DFT results

Crystal	Space group	Functional	Result
La₆CoAg₂N	No. 14	r²SCAN	Ag 4d orbital occupancy per atom 9.7; EF-referenced center of mass of the occupied Ag 4d partial DOS -5.15 eV; N 2p orbital occupancy per atom 3.9; EF-referenced center of mass of the occupied N 2p partial DOS -3.11 eV
C4H10CuN2O4	C2/m	HSE	calculated direct band gap 4.13 eV
Sr3LaAs3	P213	r2SCAN+rVV10	La 5d orbital occupancy per atom 2.0; La 4f orbital occupancy per atom 0.2; occupied La 4f band center relative to the valence band maximum -0.99 eV; As 4s orbital occupancy per atom 1.7; occupied As 4s band center relative to the valence band maximum -9.38 eV; As 4p orbital occupancy per atom 4.6
HfRuRhGa	No. 216	r²SCAN	wavelength of the reflectance dip 440 nm; reflectivity at the dip wavelength 39 %
Heusler Ru₂TaAl	-	r²SCAN	first-neighbor distance r(Ru–Al) 2.66 Å; first-neighbor distance r(Ru–Ta) 2.66 Å
C13H8N2OTe	C2	r2SCAN+rVV10	distance to the convex hull 287 meV/atom; E_coh per atom 5.31 eV per atom; density 2.02 g/cc; ΔHf (incl. SOC) 0.041 eV per atom
Ba₆RhPdAu₂	No. 146	r²SCAN	elastic constant C11 33.0 GPa; elastic constant C12 18.2 GPa; elastic constant C13 17.5 GPa; elastic constant C33 33.8 GPa; elastic constant C44 11.0 GPa; elastic constant C14 -0.6 GPa
Mg₂Rh₅B₃	No. 127	r²SCAN	volume-normalised absorption cross-section of a small spherical particle in water over 400–700 nm 16 μm²/μm³; volume-normalised absorption cross-section of a small spherical particle in water over 700–1350 nm 7.6 μm²/μm³
Ta3Ru	Immm	r²SCAN	calculated E_gap 0.00 eV
CuZnAuF6	C2/c	r²SCAN	elastic constant C11 79.0 GPa; elastic constant C12 61.9 GPa; elastic constant C13 49.6 GPa; elastic constant C22 162 GPa; elastic constant C23 71.7 GPa; elastic constant C33 71.3 GPa
MgVPt₂	No. 123	r²SCAN	volume-normalised absorption cross-section of a small spherical particle in water over 400–700 nm 15 μm²/μm³; volume-normalised absorption cross-section of a small spherical particle in water over 700–1350 nm 3.8 μm²/μm³
Ti₄HgCdN₂	No. 187	r²SCAN	electronic density of states at the Fermi level N(EF) 0.47 per eV per atom